First-principles data

PBE run on Cr, (001) film, about 10 Å thick, with Mn for the outermost Cr (remark: doubtful) finished: density of states within about 0.2 eV of the Fermi energy = 0.522 states/eV per atom, spin polarization near E_F = 7.20 %, highest spin moment of any atom = 3.301 μB